[PBEsol on HSE06 geometries] monoclinic Ga2O3, Fe replacing Ga, charge -1, spin 2, on the Ga site with 6 O at a mean 2.00 Å, about Cs symmetry, nucleus: Fe with 6 O at 2.01 to 2.22 Å, part of the defect and with the most spin (remark: transition-metal guests' couplings missed their lab check; the orbital term is left out, and may be large): isotropic hyperfine constant a of iron-57 = -19.4 MHz, anisotropic ⁵⁷Fe hyperfine coupling constant b (A∥ = a + 2b) = 4.23 MHz